Within MACE-MPA-0 (machine-learned potential), V_{O}× (next to 2 Nb and 1 Ta) in TaNbO₅ [Pm, No. 6] (28-atom supercell, referenced to the pure elements) (remark: doubtful) is found to have an E_form of 5.07 eV. Cu_{Fe} in bcc iron (sublattice concentration 1/32) was studied in DFT-PBE, where its electronic density of states near the Fermi level (within about 0.4 eV) equals 0.956 states/eV per atom, its spin polarization P close to the Fermi level equals 18.71 %, its total spin magnetic moment of the cell equals 68.7 Bohr magnetons and its maximum local spin moment equals 2.247 Bohr magnetons.